Calculated properties

alpha-Al2O3 (space group R-3c), C on O's site next to interstitial H, charge -1, C1 symmetry; PBEsol at r2SCAN's lattice; bond length r(C–H) in the defect centre 1.095 angstrom
H-capped GaP(001)-2×2, reaction PH3(g) + H* → PH2* + H2(g) (exchange with a surface group; the molecule's H atom bonds to the surface group's H atom, and the rest of the molecule stays on the surface) at a surface P atom, one H on each dimer, 1.18 nm² cell; r2SCAN+rVV10; R(H-H) in the transition-state geometry, new bond 0.98 angstrom; R(P-H) in the transition-state geometry, shorter of the two bonds broken 1.80 angstrom; TS bond length of the longer of the two P–H bonds that are cleaved 1.81 angstrom; minimum possible magnitude of the imaginary frequency at the saddle point 1020 cm^-1